Simulation summary

When Cd3Te2S [P3m1] is calculated with r2SCAN+rVV10, the r2SCAN Boltzmann-transport lattice thermal conductivity κl along the best-conducting direction at room temperature is 3.25 W/m-K.

When CaCuVO4(OH) [P212121] (temperature: 300) is calculated with r2SCAN (remark: without scattering by spins), the r2SCAN Boltzmann-transport lattice thermal conductivity κl along the best-conducting direction at room temperature is 2.75 W/m-K, the κL (avg., isotopically pure, 300 K, r2SCAN-BTE) is 2.24 W/m-K, the κL along a at room temperature (BTE, r2SCAN) is 2.27 W/m-K, the lattice contribution to the thermal conductivity along b at room temperature (Boltzmann transport, r2SCAN meta-GGA) is 2.75 W/m-K and the lattice thermal conductivity along the c axis at room temperature (BTE, r2SCAN) is 1.66 W/m-K.

When cubic magnesium polonide [F-43m] (temperature: 300) is calculated with r2SCAN+rVV10, the r2SCAN Boltzmann-transport lattice thermal conductivity κl along the best-conducting direction at room temperature is 8.19 W/m-K, the κL (avg., isotopically pure, 300 K, r2SCAN-BTE) is 8.20 W/m-K, the fractional four-phonon contribution to the inverse lifetime of heat-carrying phonons at room temperature from Boltzmann transport theory at the r2SCAN level is 25.4 %, the r2SCAN BTE mean free path Λ50 at 50% thermal conductivity accumulation at room temperature is 341.4 nm, the κL along a at room temperature (BTE, r2SCAN) is 8.19 W/m-K and the lattice contribution to the thermal conductivity along b at room temperature (Boltzmann transport, r2SCAN meta-GGA) is 8.19 W/m-K.

We ran r2SCAN on Li2CuTaSe4 [P-42m] (temperature: 300) and found that its r2SCAN Boltzmann-transport lattice thermal conductivity κl along the best-conducting direction at room temperature is 7.25 W/m-K, its κL (avg., isotopically pure, 300 K, r2SCAN-BTE) is 4.06 W/m-K, its fractional four-phonon contribution to the inverse lifetime of heat-carrying phonons at room temperature from Boltzmann transport theory at the r2SCAN level is 27.6 %, its r2SCAN BTE mean free path Λ50 at 50% thermal conductivity accumulation at room temperature is 66.1 nm, its κL along a at room temperature (BTE, r2SCAN) is 2.38 W/m-K and its lattice contribution to the thermal conductivity along b at room temperature (Boltzmann transport, r2SCAN meta-GGA) is 2.38 W/m-K.

We ran r2SCAN on hexagonal LaTa3O6 [P6322] (temperature: 300) and found that its r2SCAN Boltzmann-transport lattice thermal conductivity κl along the best-conducting direction at room temperature is 35.65 W/m-K, its κL (avg., isotopically pure, 300 K, r2SCAN-BTE) is 26.44 W/m-K, its fractional four-phonon contribution to the inverse lifetime of heat-carrying phonons at room temperature from Boltzmann transport theory at the r2SCAN level is 2.8 %, its r2SCAN BTE mean free path Λ50 at 50% thermal conductivity accumulation at room temperature is 66.5 nm, its κL along a at room temperature (BTE, r2SCAN) is 35.65 W/m-K and its lattice contribution to the thermal conductivity along b at room temperature (Boltzmann transport, r2SCAN meta-GGA) is 35.65 W/m-K.

When monoclinic LiBe2AlS4 [Pc] (temperature: 300) is calculated with r2SCAN, the r2SCAN Boltzmann-transport lattice thermal conductivity κl along the best-conducting direction at room temperature is 30.18 W/m-K, the κL (avg., isotopically pure, 300 K, r2SCAN-BTE) is 27.90 W/m-K, the fractional four-phonon contribution to the inverse lifetime of heat-carrying phonons at room temperature from Boltzmann transport theory at the r2SCAN level is 5.6 %, the r2SCAN BTE mean free path Λ50 at 50% thermal conductivity accumulation at room temperature is 171.9 nm, the κL along a at room temperature (BTE, r2SCAN) is 30.07 W/m-K and the lattice contribution to the thermal conductivity along b at room temperature (Boltzmann transport, r2SCAN meta-GGA) is 24.60 W/m-K.

When tetragonal InAlSb2 [I-42d] (temperature: 300) is calculated with r2SCAN+rVV10, the r2SCAN Boltzmann-transport lattice thermal conductivity κl along the best-conducting direction at room temperature is 15.07 W/m-K, the κL (avg., isotopically pure, 300 K, r2SCAN-BTE) is 14.67 W/m-K, the fractional four-phonon contribution to the inverse lifetime of heat-carrying phonons at room temperature from Boltzmann transport theory at the r2SCAN level is 14.4 %, the r2SCAN BTE mean free path Λ50 at 50% thermal conductivity accumulation at room temperature is 615.3 nm, the κL along a at room temperature (BTE, r2SCAN) is 15.07 W/m-K and the lattice contribution to the thermal conductivity along b at room temperature (Boltzmann transport, r2SCAN meta-GGA) is 15.07 W/m-K.

When cubic Zn4Be3Si3O13 [P-43n] (temperature: 300) is calculated with r2SCAN, the r2SCAN Boltzmann-transport lattice thermal conductivity κl along the best-conducting direction at room temperature is 18.93 W/m-K, the κL (avg., isotopically pure, 300 K, r2SCAN-BTE) is 19.26 W/m-K, the fractional four-phonon contribution to the inverse lifetime of heat-carrying phonons at room temperature from Boltzmann transport theory at the r2SCAN level is 4.0 %, the r2SCAN BTE mean free path Λ50 at 50% thermal conductivity accumulation at room temperature is 204.3 nm, the κL along a at room temperature (BTE, r2SCAN) is 18.93 W/m-K and the lattice contribution to the thermal conductivity along b at room temperature (Boltzmann transport, r2SCAN meta-GGA) is 18.93 W/m-K.

When cubic cadmium oxide [F-43m] (temperature: 300) is calculated with r2SCAN (remark: without scattering by electrons), the r2SCAN Boltzmann-transport lattice thermal conductivity κl along the best-conducting direction at room temperature is 15.72 W/m-K, the κL (avg., isotopically pure, 300 K, r2SCAN-BTE) is 16.28 W/m-K, the κL along a at room temperature (BTE, r2SCAN) is 15.72 W/m-K, the lattice contribution to the thermal conductivity along b at room temperature (Boltzmann transport, r2SCAN meta-GGA) is 15.72 W/m-K and the lattice thermal conductivity along the c axis at room temperature (BTE, r2SCAN) is 15.72 W/m-K.

We ran r2SCAN on monoclinic Na2ZnSn4Ge [Cc] (temperature: 300) and found that its r2SCAN Boltzmann-transport lattice thermal conductivity κl along the best-conducting direction at room temperature is 1.05 W/m-K, its κL (avg., isotopically pure, 300 K, r2SCAN-BTE) is 0.99 W/m-K, its fractional four-phonon contribution to the inverse lifetime of heat-carrying phonons at room temperature from Boltzmann transport theory at the r2SCAN level is 15.0 %, its r2SCAN BTE mean free path Λ50 at 50% thermal conductivity accumulation at room temperature is 38.7 nm, its κL along a at room temperature (BTE, r2SCAN) is 1.05 W/m-K and its lattice contribution to the thermal conductivity along b at room temperature (Boltzmann transport, r2SCAN meta-GGA) is 0.98 W/m-K.

We ran r2SCAN on rhombohedral Ti2Nb3Co4CuGe5 [R3m] (temperature: 300) and found that its r2SCAN Boltzmann-transport lattice thermal conductivity κl along the best-conducting direction at room temperature is 19.88 W/m-K, its κL (avg., isotopically pure, 300 K, r2SCAN-BTE) is 19.13 W/m-K, its fractional four-phonon contribution to the inverse lifetime of heat-carrying phonons at room temperature from Boltzmann transport theory at the r2SCAN level is 3.3 %, its r2SCAN BTE mean free path Λ50 at 50% thermal conductivity accumulation at room temperature is 54.0 nm, its κL along a at room temperature (BTE, r2SCAN) is 19.88 W/m-K and its lattice contribution to the thermal conductivity along b at room temperature (Boltzmann transport, r2SCAN meta-GGA) is 19.88 W/m-K.

We ran r2SCAN on wurtzite BeO [P63mc] (temperature: 300) and found that its r2SCAN Boltzmann-transport lattice thermal conductivity κl along the best-conducting direction at room temperature is 383.02 W/m-K, its κL (avg., isotopically pure, 300 K, r2SCAN-BTE) is 387.07 W/m-K, its fractional four-phonon contribution to the inverse lifetime of heat-carrying phonons at room temperature from Boltzmann transport theory at the r2SCAN level is 5.1 %, its r2SCAN BTE mean free path Λ50 at 50% thermal conductivity accumulation at room temperature is 103.1 nm, its κL along a at room temperature (BTE, r2SCAN) is 383.02 W/m-K and its lattice contribution to the thermal conductivity along b at room temperature (Boltzmann transport, r2SCAN meta-GGA) is 383.02 W/m-K. In experiments on it, the thermal conductivity is 370 W/(m K) (bromellite, in the basal plane).

We ran r2SCAN on Be2Al2CSeS2 [P-4m2] (temperature: 300) and found that its r2SCAN Boltzmann-transport lattice thermal conductivity κl along the best-conducting direction at room temperature is 74.35 W/m-K, its κL (avg., isotopically pure, 300 K, r2SCAN-BTE) is 70.88 W/m-K, its fractional four-phonon contribution to the inverse lifetime of heat-carrying phonons at room temperature from Boltzmann transport theory at the r2SCAN level is 4.0 %, its r2SCAN BTE mean free path Λ50 at 50% thermal conductivity accumulation at room temperature is 122.2 nm, its κL along a at room temperature (BTE, r2SCAN) is 74.35 W/m-K and its lattice contribution to the thermal conductivity along b at room temperature (Boltzmann transport, r2SCAN meta-GGA) is 74.35 W/m-K.

We ran r2SCAN+rVV10 on Pr2Sn2O7 [Fd-3m] (temperature: 300) and found that its r2SCAN Boltzmann-transport lattice thermal conductivity κl along the best-conducting direction at room temperature is 6.66 W/m-K, its κL (avg., isotopically pure, 300 K, r2SCAN-BTE) is 6.68 W/m-K, its fractional four-phonon contribution to the inverse lifetime of heat-carrying phonons at room temperature from Boltzmann transport theory at the r2SCAN level is 6.0 %, its r2SCAN BTE mean free path Λ50 at 50% thermal conductivity accumulation at room temperature is 97.5 nm, its κL along a at room temperature (BTE, r2SCAN) is 6.66 W/m-K and its lattice contribution to the thermal conductivity along b at room temperature (Boltzmann transport, r2SCAN meta-GGA) is 6.66 W/m-K.

When CoRh3O6 [R3] (temperature: 300) is calculated with r2SCAN, the r2SCAN Boltzmann-transport lattice thermal conductivity κl along the best-conducting direction at room temperature is 53.90 W/m-K, the κL (avg., isotopically pure, 300 K, r2SCAN-BTE) is 52.86 W/m-K, the fractional four-phonon contribution to the inverse lifetime of heat-carrying phonons at room temperature from Boltzmann transport theory at the r2SCAN level is 1.0 %, the r2SCAN BTE mean free path Λ50 at 50% thermal conductivity accumulation at room temperature is 179.0 nm, the κL along a at room temperature (BTE, r2SCAN) is 52.30 W/m-K and the lattice contribution to the thermal conductivity along b at room temperature (Boltzmann transport, r2SCAN meta-GGA) is 52.30 W/m-K.

We ran r2SCAN on rhombohedral CoRu3Sb9Te3 [R3] and found that its r2SCAN Boltzmann-transport lattice thermal conductivity κl along the best-conducting direction at room temperature is 10.83 W/m-K and its ratio of polycrystalline to single-crystal lattice thermal conductivity for 50 nm grains at room temperature in r2SCAN is 29 %.

When trigonal ThRu2P2 [P3221] (temperature: 300) is calculated with r2SCAN, the r2SCAN Boltzmann-transport lattice thermal conductivity κl along the best-conducting direction at room temperature is 6.68 W/m-K, the κL (avg., isotopically pure, 300 K, r2SCAN-BTE) is 5.27 W/m-K, the fractional four-phonon contribution to the inverse lifetime of heat-carrying phonons at room temperature from Boltzmann transport theory at the r2SCAN level is 2.4 %, the r2SCAN BTE mean free path Λ50 at 50% thermal conductivity accumulation at room temperature is 79.9 nm, the κL along a at room temperature (BTE, r2SCAN) is 4.46 W/m-K and the lattice contribution to the thermal conductivity along b at room temperature (Boltzmann transport, r2SCAN meta-GGA) is 4.46 W/m-K.

We ran r2SCAN+rVV10 on CsRbCdSiSe4 [I222] and found that its r2SCAN Boltzmann-transport lattice thermal conductivity κl along the best-conducting direction at room temperature is 1.37 W/m-K.

We ran r2SCAN on MgCr2O4 [Fd-3m] (temperature: 300) (remark: without scattering by spins) and found that its r2SCAN Boltzmann-transport lattice thermal conductivity κl along the best-conducting direction at room temperature is 54.72 W/m-K, its κL (avg., isotopically pure, 300 K, r2SCAN-BTE) is 55.71 W/m-K, its κL along a at room temperature (BTE, r2SCAN) is 54.72 W/m-K, its lattice contribution to the thermal conductivity along b at room temperature (Boltzmann transport, r2SCAN meta-GGA) is 54.72 W/m-K and its lattice thermal conductivity along the c axis at room temperature (BTE, r2SCAN) is 54.72 W/m-K.

When cubic cadmium selenide [F-43m] (temperature: 300, grain: 50) is calculated with r2SCAN, the r2SCAN Boltzmann-transport lattice thermal conductivity κl along the best-conducting direction at room temperature is 8.25 W/m-K, the κL (avg., isotopically pure, 300 K, r2SCAN-BTE) is 8.51 W/m-K, the fractional four-phonon contribution to the inverse lifetime of heat-carrying phonons at room temperature from Boltzmann transport theory at the r2SCAN level is 37.0 %, the r2SCAN BTE mean free path Λ50 at 50% thermal conductivity accumulation at room temperature is 193.5 nm, the κL along a at room temperature (BTE, r2SCAN) is 8.25 W/m-K and the lattice contribution to the thermal conductivity along b at room temperature (Boltzmann transport, r2SCAN meta-GGA) is 8.25 W/m-K. In experiments on CdSe (hexagonal, point group 6mm, P63mc), the thermal conductivity is 6.2 W/(m K) (single crystal, in the basal plane, 293 K).

When orthorhombic Cs2SnTe4 [Pnma] (temperature: 300) is calculated with r2SCAN+rVV10, the r2SCAN Boltzmann-transport lattice thermal conductivity κl along the best-conducting direction at room temperature is 0.47 W/m-K, the κL (avg., isotopically pure, 300 K, r2SCAN-BTE) is 0.39 W/m-K, the fractional four-phonon contribution to the inverse lifetime of heat-carrying phonons at room temperature from Boltzmann transport theory at the r2SCAN level is 11.0 %, the r2SCAN BTE mean free path Λ50 at 50% thermal conductivity accumulation at room temperature is 9.5 nm, the κL along a at room temperature (BTE, r2SCAN) is 0.30 W/m-K and the lattice contribution to the thermal conductivity along b at room temperature (Boltzmann transport, r2SCAN meta-GGA) is 0.47 W/m-K.

When tetragonal HgCdS2 [I-42d] (temperature: 300) is calculated with r2SCAN+rVV10, the r2SCAN Boltzmann-transport lattice thermal conductivity κl along the best-conducting direction at room temperature is 0.72 W/m-K, the κL (avg., isotopically pure, 300 K, r2SCAN-BTE) is 0.68 W/m-K, the relative weight of four-phonon processes in the scattering of heat-conducting phonons at room temperature from r2SCAN with van der Waals interactions is 38 %, the r2SCAN BTE mean free path Λ50 at 50% thermal conductivity accumulation at room temperature is 5.3 nm, the κL along a at room temperature (BTE, r2SCAN) is 0.66 W/m-K and the lattice contribution to the thermal conductivity along b at room temperature (Boltzmann transport, r2SCAN meta-GGA) is 0.66 W/m-K.

When tetragonal Mg3VS4 [P4/mmm] (temperature: 300, grain: 20) is calculated with r2SCAN+rVV10 (remark: without scattering by spins), the r2SCAN Boltzmann-transport lattice thermal conductivity κl along the best-conducting direction at room temperature is 19.42 W/m-K, the κL (avg., isotopically pure, 300 K, r2SCAN-BTE) is 17.39 W/m-K, the κL along a at room temperature (BTE, r2SCAN) is 19.42 W/m-K, the lattice contribution to the thermal conductivity along b at room temperature (Boltzmann transport, r2SCAN meta-GGA) is 19.42 W/m-K and the lattice thermal conductivity along the c axis at room temperature (BTE, r2SCAN) is 11.58 W/m-K.

When monoclinic AuSbTe [C2/c] (temperature: 300) is calculated with r2SCAN+rVV10, the r2SCAN Boltzmann-transport lattice thermal conductivity κl along the best-conducting direction at room temperature is 3.27 W/m-K, the κL (avg., isotopically pure, 300 K, r2SCAN-BTE) is 2.37 W/m-K, the fractional four-phonon contribution to the inverse lifetime of heat-carrying phonons at room temperature from Boltzmann transport theory at the r2SCAN level is 12.4 %, the r2SCAN BTE mean free path Λ50 at 50% thermal conductivity accumulation at room temperature is 37.6 nm, the κL along a at room temperature (BTE, r2SCAN) is 2.72 W/m-K and the lattice contribution to the thermal conductivity along b at room temperature (Boltzmann transport, r2SCAN meta-GGA) is 1.29 W/m-K.

We ran r2SCAN on ZnGa2GeN4 [Pmn21] (temperature: 300) and found that its r2SCAN Boltzmann-transport lattice thermal conductivity κl along the best-conducting direction at room temperature is 94.57 W/m-K, its κL (avg., isotopically pure, 300 K, r2SCAN-BTE) is 99.71 W/m-K, its fractional four-phonon contribution to the inverse lifetime of heat-carrying phonons at room temperature from Boltzmann transport theory at the r2SCAN level is 3.6 %, its r2SCAN BTE mean free path Λ50 at 50% thermal conductivity accumulation at room temperature is 588.1 nm, its κL along a at room temperature (BTE, r2SCAN) is 89.05 W/m-K and its lattice contribution to the thermal conductivity along b at room temperature (Boltzmann transport, r2SCAN meta-GGA) is 90.54 W/m-K.

We ran r2SCAN on orthorhombic LiCu2VS4 [P222] (temperature: 300) and found that its r2SCAN Boltzmann-transport lattice thermal conductivity κl along the best-conducting direction at room temperature is 8.67 W/m-K, its κL (avg., isotopically pure, 300 K, r2SCAN-BTE) is 5.45 W/m-K, its fractional four-phonon contribution to the inverse lifetime of heat-carrying phonons at room temperature from Boltzmann transport theory at the r2SCAN level is 17.0 %, its r2SCAN BTE mean free path Λ50 at 50% thermal conductivity accumulation at room temperature is 36.8 nm, its κL along a at room temperature (BTE, r2SCAN) is 6.18 W/m-K and its lattice contribution to the thermal conductivity along b at room temperature (Boltzmann transport, r2SCAN meta-GGA) is 1.39 W/m-K.

We ran r2SCAN on rhombohedral Li2HfTiRhIrGeSi [R3m] (temperature: 300) and found that its r2SCAN Boltzmann-transport lattice thermal conductivity κl along the best-conducting direction at room temperature is 11.07 W/m-K, its κL (avg., isotopically pure, 300 K, r2SCAN-BTE) is 10.06 W/m-K, its fractional four-phonon contribution to the inverse lifetime of heat-carrying phonons at room temperature from Boltzmann transport theory at the r2SCAN level is 3.7 %, its r2SCAN BTE mean free path Λ50 at 50% thermal conductivity accumulation at room temperature is 45.7 nm, its κL along a at room temperature (BTE, r2SCAN) is 11.07 W/m-K and its lattice contribution to the thermal conductivity along b at room temperature (Boltzmann transport, r2SCAN meta-GGA) is 11.07 W/m-K.

When monoclinic cesium metagermanate [C2/m] (temperature: 300) is calculated with r2SCAN, the r2SCAN Boltzmann-transport lattice thermal conductivity κl along the best-conducting direction at room temperature is 0.81 W/m-K, the κL (avg., isotopically pure, 300 K, r2SCAN-BTE) is 0.71 W/m-K, the fractional four-phonon contribution to the inverse lifetime of heat-carrying phonons at room temperature from Boltzmann transport theory at the r2SCAN level is 29.0 %, the r2SCAN BTE mean free path Λ50 at 50% thermal conductivity accumulation at room temperature is 5.2 nm, the κL along a at room temperature (BTE, r2SCAN) is 0.77 W/m-K and the lattice contribution to the thermal conductivity along b at room temperature (Boltzmann transport, r2SCAN meta-GGA) is 0.62 W/m-K.

We ran r2SCAN on monoclinic AgZn2AuO4 [C2/m] (temperature: 300) and found that its r2SCAN Boltzmann-transport lattice thermal conductivity κl along the best-conducting direction at room temperature is 26.90 W/m-K, its κL (avg., isotopically pure, 300 K, r2SCAN-BTE) is 16.21 W/m-K, its fractional four-phonon contribution to the inverse lifetime of heat-carrying phonons at room temperature from Boltzmann transport theory at the r2SCAN level is 14.2 %, its r2SCAN BTE mean free path Λ50 at 50% thermal conductivity accumulation at room temperature is 32.2 nm, its κL along a at room temperature (BTE, r2SCAN) is 10.25 W/m-K and its lattice contribution to the thermal conductivity along b at room temperature (Boltzmann transport, r2SCAN meta-GGA) is 26.90 W/m-K.

We ran r2SCAN on triclinic Ga3Rh5O12 [P1] (temperature: 300) and found that its r2SCAN Boltzmann-transport lattice thermal conductivity κl along the best-conducting direction at room temperature is 18.13 W/m-K, its κL (avg., isotopically pure, 300 K, r2SCAN-BTE) is 17.11 W/m-K, its fractional four-phonon contribution to the inverse lifetime of heat-carrying phonons at room temperature from Boltzmann transport theory at the r2SCAN level is 3.1 %, its r2SCAN BTE mean free path Λ50 at 50% thermal conductivity accumulation at room temperature is 97.6 nm, its κL along a at room temperature (BTE, r2SCAN) is 16.38 W/m-K and its lattice contribution to the thermal conductivity along b at room temperature (Boltzmann transport, r2SCAN meta-GGA) is 16.93 W/m-K.

When zinc-blende GeSi [F-43m] (temperature: 300) is calculated with r2SCAN+rVV10, the r2SCAN Boltzmann-transport lattice thermal conductivity κl along the best-conducting direction at room temperature is 136.47 W/m-K, the κL (avg., isotopically pure, 300 K, r2SCAN-BTE) is 203.34 W/m-K, the fractional four-phonon contribution to the inverse lifetime of heat-carrying phonons at room temperature from Boltzmann transport theory at the r2SCAN level is 12.0 %, the r2SCAN BTE mean free path Λ50 at 50% thermal conductivity accumulation at room temperature is 848.6 nm, the κL along a at room temperature (BTE, r2SCAN) is 136.47 W/m-K and the lattice contribution to the thermal conductivity along b at room temperature (Boltzmann transport, r2SCAN meta-GGA) is 136.47 W/m-K.

When orthorhombic CuAsTeSe [Pnma] (temperature: 300) is calculated with r2SCAN+rVV10, the r2SCAN Boltzmann-transport lattice thermal conductivity κl along the best-conducting direction at room temperature is 2.68 W/m-K, the κL (avg., isotopically pure, 300 K, r2SCAN-BTE) is 2.01 W/m-K, the fractional four-phonon contribution to the inverse lifetime of heat-carrying phonons at room temperature from Boltzmann transport theory at the r2SCAN level is 11.5 %, the r2SCAN BTE mean free path Λ50 at 50% thermal conductivity accumulation at room temperature is 32.7 nm, the κL along a at room temperature (BTE, r2SCAN) is 2.42 W/m-K and the lattice contribution to the thermal conductivity along b at room temperature (Boltzmann transport, r2SCAN meta-GGA) is 2.68 W/m-K.